Calculated properties

Formula & Symmetry & Case & Theory & Volume [Å³/atom] \\
\hline
monoclinic Ga4TeSeS2 & #8 & (100) in-plane biaxial strain of +2% & HSE06+D3(BJ) & 25 \\
TiMoSSe3 & P3m1 & +0.8% biaxial strain in the (0001) plane & HSE06+D3(BJ) & 19 \\
tetragonal Zn2SnSiN4 & #82 & (001) in-plane biaxial strain of +1% & r²SCAN+D3(BJ) & 12 \\
tetragonal La2MgO2 & #139 & - & LDA & 23 \\